Simulation summary

(110)-oriented silicon with hydrogen surface termination outside the reaction site, band of the Si-H stretch of SiH bonded to three Si (3 modes per cell) at the reacting site before the step Cl* + H* → HCl(g) (at two bonded surface atoms (Si-Cl and Si-H)), supercell cross-section 1.3 nm² by r2SCAN+rVV10 (remark: not checked against measurements; this method's intensities are noisy on Si and Ge, and weak ones by twofold or more) -> infrared band strength per cell for out-of-plane polarisation 22 km/mol
(101) surface of α-cristobalite SiO₂ with 4.9 Q³ silanols/nm², band of the twist of SiH2 bonded to I and O (mixed with the rock of SiH2 bonded to I and O; one mode per cell) at the reacting site before the step O-SiH2I* + H2O → O-SiH2(OH)* + HI (earlier: SiH2I2 binds at O-H and loses I as HI), supercell cross-section 1.6 nm² by DFT-PBEsol (remark: not checked against measurements; rough, from few k-points) -> in-plane IR intensity per cell (x + y) 35 km/mol